1. Σ7 twist (111) grain boundary in Cu, second form: PET-MAD (a learned potential) volume expansion per unit boundary area 0.272 Å